First-principles data

Crystal & Symmetry & Case & Method & Remark & Result \\
\hline
2H-WTe2 & P63/mmc & Te vacancy & r²SCAN+rVV10 with HSE06 band edges & - & emission width at 300 K (hole capture at charge -1) 0.23 eV \\
Ti$_3$GeO$_8$ & C222 & F substitutional on O, site 8l at 0.25 0.46 0.75 & r²SCAN with HSE06 band edges & further charges may be stable & emission width at 300 K (hole capture at charge 0) 0.60 eV \\
ZrSiO$_4$ & I4$_1$/amd & Zr self-interstitial & r²SCAN with HSE06 band edges & - & emission width at 300 K (hole capture at charge +2) 0.59 eV \\
TmAgSe$_2$ & P2$_1$2$_1$2$_1$ & Zr substitutional on Tm & r²SCAN with HSE06 band edges & - & emission width at 300 K (hole capture at charge 0) 0.27 eV \\